Simulation summary

barium cobalt silicide (BaCo2Si) (P6_3/mmc, hexagonal), -3.6% biaxial strain parallel to (0001), zero out-of-plane strain
functional: DFT (PBEsol)
density of states within about 0.2 eV of the Fermi level: 1.141 states/eV per atom
spin polarisation near the Fermi level: -48.87 %
largest spin moment on one atom: 0.425 μB
magnetocrystalline anisotropy per volume (positive for an easy axis): -0.218 MJ/m³
orbital moment of the most magnetic element: 0.017 μB
energy relative to the unstrained cell: 41.74 meV/atom

magnesium copper phosphide (Mg3Cu3P4) (P-43m, cubic)
functional: r²SCAN+D3(BJ)
density of states within about 0.2 eV of the Fermi level: 0.502 states/eV per atom

ZrTaNb intermetallic (P3m1, trigonal), -2.4% isotropic strain within the (0001) plane
functional: DFT (PBEsol)
density of states within about 0.2 eV of the Fermi level: 1.277 states/eV per atom
mean Fermi velocity: 3.138 10⁵ m/s
energy relative to the unstrained cell: 14.93 meV/atom
mean in-plane stress, positive in tension: -5.181 GPa

L12 TiPt3 (Pm-3m, cubic), -3% uniaxial strain parallel to [110]
functional: DFT (PBEsol)
remark: doubtful
density of states within about 0.2 eV of the Fermi level: 0.460 states/eV per atom

cubic Nb3Sn
functional: LAK
density of states within about 0.2 eV of the Fermi level: 1.375 states/eV per atom

Pt6In intermetallic (R-3, rhombohedral)
functional: TASK
density of states within about 0.2 eV of the Fermi level: 0.727 states/eV per atom

magnesium lanthanum oxide (MgLa3O) (Pm-3m, cubic), at 2 GPa
functional: hybrid DFT (HSE06)
density of states within about 0.2 eV of the Fermi level: 0.526 states/eV per atom

Mg2Zn2S3Te (Pmmm)
functional: TM
density of states within about 0.2 eV of the Fermi level: 0.093 states/eV per atom

Fe7Ga3 intermetallic (C2/m, monoclinic)
functional: r²SCAN+rVV10
density of states within about 0.2 eV of the Fermi level: 0.421 states/eV per atom
spin polarisation near the Fermi level: -17.65 %
largest spin moment on one atom: 2.646 μB

ScZr4TiSn4 intermetallic (P4/m, tetragonal)
functional: DFT (r2SCAN)
density of states within about 0.2 eV of the Fermi level: 0.886 states/eV per atom
shear modulus (Hill average): 60.93 GPa
Young's modulus (Hill average): 153.3 GPa
elastic constant C11: 178.7 GPa
elastic constant C12: 70.42 GPa
elastic constant C13: 75.77 GPa

Co3Cu3Sn2 intermetallic (Pmmm, orthorhombic), +2% axial strain along [010] at fixed cross-section
functional: DFT (PBEsol)
density of states within about 0.2 eV of the Fermi level: 1.038 states/eV per atom
spin polarisation near the Fermi level: -46.41 %
largest spin moment on one atom: 0.949 μB
energy relative to the unstrained cell: 3.393 meV/atom
uniaxial stress, positive in tension: 3.651 GPa

Si2S3 (P-31m)
functional: rev-vdW-DF2
density of states within about 0.2 eV of the Fermi level: 0.366 states/eV per atom